First-principles data

crystal; symmetry; theory; electron effective mass m* [m_0]
GaV3O8; Cm; r2SCAN+U; 4.70
abhurite (Sn₂₁O₂₀H₁₄Cl₁₆); -; r²SCAN; 2.90
Hg₂K₂TeO₆; C2/m, No. 12; r²SCAN; 0.39
VNa₃OS₃; Cmc2₁, No. 36; r²SCAN; 5.60